Calculated properties

- F-terminated m-HfO2(-111) (18.3 F nm⁻²), reaction Hf* + 4 F* + 4 Hacac(g) → Hf vacancy + Hf(acac)4(g) + 4 HF(g) at a top Hf atom (originally bonded to 6 F; already out on the surface, 6.3 Å from its lattice site), 1.31 nm² supercell with the surface rebuilt: RPBE//r2SCAN+rVV10 (remark: r2SCAN+rVV10 missed its lab check on which materials etch; the surface has many rebuilt forms, and lower ones may exist; the surface is metastable, as it has a lower form) overall reaction energy per atom removed 2.79 eV